Computed values

Compound  Space group  Case  Method  Remark  Result
excess W atom in non-crystalline HfAl2O5  -  q = +1, ensemble mean over amorphous models, lowest-energy site in each  DFT-r2SCAN  this method missed its lab check; a learned potential made the glass  nearest-neighbor distance of W 1.99 Å
Ti  P6_3/mmc, #194  substitutional W on the Ti site at the maximum of the generalized stacking fault energy (GSFE) curve for 1/3[-12-10] slip on the (10-10) plane  DFT-r2SCAN  this method probably overstates the magnetism  d_min(W–X) at the site nearest the fault plane, X = any neighboring atom 2.617 Å; nearest-neighbor distance of W far from the fault 2.773 Å
excess W atom in non-crystalline SiO2  -  q = +3, ensemble mean over amorphous models, lowest-energy site in each  DFT-r2SCAN  this method missed its lab check; a learned potential made the glass  nearest-neighbor distance of W 2.02 Å